A two-dimensional crystal of zirconium tin platinum selenide ZrSn2PtSe8 (C2) (number of layers: 1) was studied in DFT (r2SCAN), where its hole effective mass mh* harmonically averaged over directions equals 0.387 m₀.

Within hybrid DFT (HSE06), K2SBr3Cl3 (Fmm2) is found to have a hole effective mass mh* harmonically averaged over directions of 1.426 m₀ and a ΔE_mix vs. Fm-3m K2SCl6 and Fm-3m K2SBr6 of 4.863 meV atom⁻¹.

Within r2SCAN+D3(BJ)-ATM+SOC, Na2InGaSe4 (I-4) is found to have a hole effective mass mh* harmonically averaged over directions of 0.544 m₀.

Within r2SCAN+D3(BJ), the zirconium tin selenide Zr2Sn3Se10 (C2/m) is found to have a hole effective mass mh* harmonically averaged over directions of 0.430 m₀.

Within DFT (r2SCAN), the lead tantalum vanadium oxide PbTa2V2O11 (R-3m) is found to have a hole effective mass mh* harmonically averaged over directions of 2.067 m₀ and a median energy of optical excitations of 6.429 eV.

the cesium rubidium indium bromide CsRbInBr5 (Pmmm) was studied in DFT (PBEsol) (remark: doubtful), where its hole effective mass mh* harmonically averaged over directions equals 1.081 m₀.

Within rev-vdW-DF2, BiSbSe2Te (R3m) is found to have a hole effective mass mh* harmonically averaged over directions of 0.152 m₀.

LuScS2Br2 (Pmm2) was studied in optB88-vdW, where its hole effective mass mh* harmonically averaged over directions equals 0.565 m₀.

YZnPS (R-3m) was studied in OFR2, where its hole effective mass mh* harmonically averaged over directions equals 0.324 m₀.

Within MGGAC, chalcopyrite lithium gallium selenide is found to have a hole effective mass mh* harmonically averaged over directions of 0.575 m₀ and a median energy of optical excitations of 6.865 eV.

Within DFT (LDA), the hafnium tin platinum selenide HfSnPtSe6 (Cm) is found to have a hole effective mass mh* harmonically averaged over directions of 0.407 m₀.

HfTiSnSe2S4 (Cm) was studied in GAM, where its hole effective mass mh* harmonically averaged over directions equals 0.486 m₀.

Within HLE17, InSbSSe2 (P3m1) is found to have a hole effective mass mh* harmonically averaged over directions of 0.662 m₀.

Within DFT (PBEsol), the rubidium gold oxide Rb4Au2O (C2/m) (remark: doubtful) is found to have a hole effective mass mh* harmonically averaged over directions of 6.267 m₀.

the potassium thallium sulfide KTlS (P21/m) was studied in DFT (PBEsol), where its hole effective mass mh* harmonically averaged over directions equals 0.875 m₀, its G_Hill equals 9.67 GPa, its Young's modulus (Voigt–Reuss–Hill average) equals 24.78 GPa, its VRH Poisson's ratio equals 0.282 and its polycrystalline longitudinal sound velocity equals 2.526 km/s.

the gallium aluminum arsenide Ga2AlAs3 (P31m) was studied in GAM, where its hole effective mass mh* harmonically averaged over directions equals 0.167 m₀.